First-principles data

ωB97X-D3(BJ) predicts that gaseous MnO3Cl (name: chlorotrioxomanganese) has a Mn-O distance (center to ligand) of 1.536 Å, a Mn-Cl distance of 2.113 Å, a Cl-Mn-O angle of 107 degrees and a O-Mn-O angle of 112 degrees.
r²SCAN-D4//ωB97X-D3(BJ) predicts that the gas-phase dissociation Sb(NMe2)3 → Sb(NMe2)2 + NMe2 (remark: not checked against measurements) has a bond dissociation energy at 0 K of 2.07 eV.
hybrid DFT (HSE06) predicts that Sb_Zr in ordered Hf0.5Zr0.5O2 [P21, no. 4] (chemically ordered alloy) (remark: the host's gap may be too narrow; this method missed its lab check) has a transition level above valence band (+1/-1) of 3.25 eV and a transition level below conduction band (+1/-1) of 2.49 eV.
DFT-PBEsol predicts that the P21/c monoclinic phase of ZrO2 with Nd dopants at 6.25% of cation sites and charge-neutralizing O vacancies at 1.56% of sites (zero pressure, one Zr30Nd2O63 SQS) (remark: not checked against measurements) has a shortest edge of the pseudocubic cell of 5.152 Å, a middle edge of the pseudocubic cell of 5.243 Å and a longest edge of the pseudocubic cell of 5.311 Å.
hybrid DFT (HSE06) predicts that a near-interface V_O at Si(001)/SiO2, interface model 2 (2.5 Å from interface 1 in a-SiO2, coordinated by 2 Si) (remark: one site in one model; one charge is only metastable; this method missed its lab check) has a mass-weighted displacement ΔQ between the charge states (+2/+1) of 3.7 amu^½ Å.
ωB97X-D3(BJ) predicts that the transition state of the gas-phase oxygen transfer CuCl + N2O → CuOCl + N2 (triplet PES, step 1/2) has a magnitude of the imaginary frequency of 129 cm-1, a Cu-N distance (additional bond between the two reactants) of 1.86 Å, a Cu-N Mayer bond order (additional bond between the two reactants) of 0.85, a total Hirshfeld charge on the first reactant's atoms of 0.21 e and a net spin population on the first reactant's atoms of 0.67.
ωB97M-V/SMD//B3LYP-D4 predicts that the second transition state in the aqueous cleavage of the Si-N bond of Si(NH2)3-NHSiH3 (a cluster model of silicon nitride) by HF with H3PO4 (3 further explicit waters, etchant at 1 mol/L, its parts already together, associative path; at this point: H transfer) has a Si-N Wiberg bond order (bond to the leaving group) of 0.85, an intrinsic atomic orbital charge on the central Si of 1.81 e and an intrinsic atomic orbital charge on the leaving N of -1.17 e.
scalar-relativistic r²SCAN gives an isolated pair of neutral Li and Cs atoms (lowest electronic state found, spin-unrestricted) an expectation value of S² (0.35 Å apart) of 2.00, an expectation value of S² (0.4 Å apart) of 2.00, an expectation value of S² (0.45 Å apart) of 0.00, an expectation value of S² (0.5 Å apart) of 0.19, an expectation value of S² (0.6 Å apart) of 2.00 and an expectation value of S² (0.7 Å apart) of 2.01.
r²SCAN+rVV10 gives partially Cl-substituted Si(110):H (one H per top Si atom, 4.8 H nm⁻² exchanged for Cl) (1.25 nm² surface cell) (remark: from a provisional projection) a mean ICOHP of the intact back bonds to Si before the modification (surface Si bonded to 1 Cl of the added atoms) of -5.56 eV and a mean ICOHP of the intact back bonds to Si after the modification (surface Si bonded to 1 Cl of the added atoms) of -5.59 eV.
B2GP-PLYP-D3(BJ)//ωB97X-D3(BJ) gives the gas-phase dissociative ionization e⁻ + Ga(C5Me5)Me2 → GaMe2 + C5Me5⁺ + 2 e⁻ (remark: not checked against measurements) a thermochemical threshold energy at 0 K of 9.58 eV.
ωB97M-V/SMD//B3LYP-D4 gives Si-Ge bond breaking by HF2⁻(aq) in SiGe modeled as a SiH2F-GeH3 cluster (3 added explicit waters, c(etchant) = 1 mol/L, along the associative path) (remark: this method missed its lab check) an electronic energy of the reactant complex relative to the separated reactants of -29.2 kJ/mol, an electronic energy of the first intermediate relative to the separated reactants (adduct) of -51.2 kJ/mol, an electronic energy of the second transition state relative to the separated reactants (Si-Ge breaks) of -6.5 kJ/mol, an electronic energy of the second intermediate relative to the separated reactants (with the bond broken and a new group on the center) of -13.7 kJ/mol, an electronic energy of the third transition state relative to the separated reactants (Si-F forms and H transfer) of -13.3 kJ/mol and an electronic energy of the third intermediate relative to the separated reactants (with the bond broken and a new group on the center) of -41.3 kJ/mol.
scalar-relativistic CCSD(T) predicts that an isolated pair of neutral Ar and Co atoms (lowest electronic state found, classical scattering by the repulsive part of the potential, by centre-of-mass energy) (remark: not checked against measurements; less sure, as one determinant describes the pair poorly) has a momentum-transfer cross section (at 100 eV) of 3.05 Å², a momentum-transfer cross section (at 300 eV) of 1.79 Å², a momentum-transfer cross section (at 1000 eV) of 0.958 Å² and a momentum-transfer cross section (at 3000 eV) of 0.456 Å².